Computed values

According to r²SCAN, SrPtO3 (space group Cmcm) has an incompressibility of 163 GPa.